Tl6BiSbO6 in Cm by DFT (PBE) (remark: doubtful) → orientationally averaged effective hole mass (harmonic average) 1.183 m₀